First-principles data

With r²SCAN, we obtain for Al$_{2}$Cu$_{3}$ (R$\bar{3}$m) a magnetization M of 0.0 μB/atom. With r²SCAN, we obtain for Ca3TeO6 (R-3) a magnetization M of 0.0 μB/atom. Calculations on AlAg$_{2}$BSe$_{4}$ (I$\bar{4}$) with r²SCAN yield a magnetization M of 0.0 μB/atom. Calculations on MgCa$_{3}$Te$_{4}$ (Cmmm) with r2SCAN+rVV10 yield a magnetization M of 0.0 μB/atom. Calculations on HoPt2Si (Pnma) with r²SCAN (remark: 4f moments left out) yield a magnetization M of 0.0 μB/atom. Calculations on Pd$_{5}$Se$_{2}$ (C2/c) with r2SCAN+rVV10 yield a magnetization M of 0.0 μB/atom. With r2SCAN+rVV10, we obtain for Ag2InGaO4 (P-3m1) a magnetization M of 0.0 μB/atom. Calculations on MgScAlO4 (R3m) with r2SCAN+rVV10 yield a magnetization M of 0.0 μB/atom. With r2SCAN+rVV10, we obtain for As$_{2}$TeSe$_{2}$ (C2/m) a magnetization M of 0.0 μB/atom. Calculations on Ni16GaSn15O48 (R3) with r2SCAN+U (remark: the magnetic order is undecided) yield a magnetization M of 0.4 μB/atom. Calculations on SnAlAgS$_{4}$ (P4$_{1}$22) with r²SCAN yield a magnetization M of 0.0 μB/atom. Calculations on V$_{2}$NiTe$_{2}$O$_{10}$ (P$\bar{1}$) with r2SCAN+U yield a magnetization M of 0.0 μB/atom.